First-principles data

Mo3 N6 Ti1 Zr2 (P312); GGA-PBEsol; lowest zone-center optical phonon frequency (negative if imaginary): 76.27 1/cm
GaAl4P5 (I-4); PET-MAD-S 1.6 (machine-learned potential); cell volume per atom: 20 Å^3/atom